First-principles data

B2GP-PLYP-D3(BJ)//ωB97X-D3(BJ) run on dissociation of gaseous Mo(PH3) into Mo and PH3 (remark: not checked against measurements; a species has a lower, rearranged form) finished: bond dissociation energy at 0 K = 0.25 eV
r2SCAN-D4//ωB97X-D3(BJ) run on reaction TaF5(AsH3)(g) → TaF5(g) + AsH3(g) (remark: not checked against measurements) finished: bond dissociation energy at 0 K = 0.41 eV
ωB97M-V//ωB97X-D3(BJ) run on the gas-phase dissociation RhI4 → RhI3 + I (remark: not checked against measurements; a ground state's spin is unsure) finished: bond dissociation energy at 0 K = 1.08 eV
B2GP-PLYP-D3(BJ)//ωB97X-D3(BJ) run on Cl atom loss from gaseous BCl(NH2) to form B(NH2) (remark: not checked against measurements) finished: bond dissociation energy at 0 K = 3.77 eV
ωB97M-V//ωB97X-D3(BJ) run on gas-phase dissociation WO2(NEtMe)2 → WO(NEtMe)2 + O (remark: not checked against measurements) finished: bond dissociation energy at 0 K = 7.04 eV
ωB97M-V//ωB97X-D3(BJ) run on gas-phase dissociation BCl(OtBu) → BCl + OtBu (remark: not checked against measurements) finished: bond dissociation energy at 0 K = 4.11 eV
PBE0-D3(BJ)//ωB97X-D3(BJ) run on gas-phase dissociation GeHMe3 → GeHMe2 + CH3 (remark: not checked against measurements) finished: bond dissociation energy at 0 K = 3.31 eV
CCSD(T)//ωB97X-D3(BJ) run on gas-phase dissociation MgMe → Mg + CH3 (remark: not checked against measurements) finished: bond dissociation energy at 0 K = 1.02 eV